First-principles data

At the MACE-MPA-0 (machine-learned potential) level, AlGa<sub>2</sub>N<sub>3</sub> (P3m1) shows a polycrystalline shear modulus in the Voigt-Reuss-Hill approximation of 100.5 GPa, an aggregate Young's modulus Y (VRH) of 249.8 GPa, an elastic stiffness c11 of 329.1 GPa, an elastic stiffness c12 of 93.37 GPa, an elastic stiffness c13 of 60.48 GPa and an elastic stiffness c33 of 369.3 GPa.
According to EAM (force field), nickel (Fm-3m) has a polycrystalline shear modulus in the Voigt-Reuss-Hill approximation of 83.92 GPa, an aggregate Young's modulus Y (VRH) of 218.1 GPa, an elastic stiffness c11 of 241.1 GPa, an elastic stiffness c12 of 151.2 GPa, an elastic stiffness c44 of 127.3 GPa and a Voigt-Reuss-Hill Poisson ratio ν<sub>VRH</sub> of 0.299. Experimentally, Ni (Fm-3m) has a shear modulus of 76 GPa (fcc), a Young's modulus of 207 GPa (fcc, average), a C11 of 247 GPa (fcc), a C12 of 147 GPa (single crystal, bulk value, ultrasonic), a C44 of 118.5 GPa (single crystal, magnetically saturated) and a Poisson's ratio of 0.3 (annealed).